formula; system; theory; remark; result
a-In-Zn-O (cation ratio In:Zn = 2:1); "O atom (bonded to 4 In; 2.88 Å from the defect) at an O vacancy holding one H (charge +1; as H on metal; the missing O was bonded to 3 In; nearest metals In at 2.0 Å, In at 2.3 Å, In at 2.4 Å, In at 3.1 Å and In at 3.2 Å)"; r²SCAN; "such values missed their lab check; a learned potential made the glass; the structure isn't a minimum in HSE06"; "oxygen-17 quadrupolar coupling C_Q -2.73 MHz; η (EFG) 0.09"
a-In-Ga-O (cation ratio In:Ga = 2:1); "O atom (bonded to 3 In; 3.42 Å from the defect) at an O vacancy holding one H (charge -1; as H on metal; the missing O was bonded to 2 In and 1 Ga; nearest metals Ga at 1.9 Å, In at 2.2 Å, In at 2.3 Å, In at 3.0 Å and In at 3.6 Å)"; HSE06 on r2SCAN geometries; "such values missed their lab check; a learned potential made the glass; it may ionize in a larger cell; metals trap two of the electrons, and in HSE06 such forms are almost never as stable as charge +1; includes a lasting rearrangement of the glass"; oxygen-17 quadrupolar coupling C_Q 5.92 MHz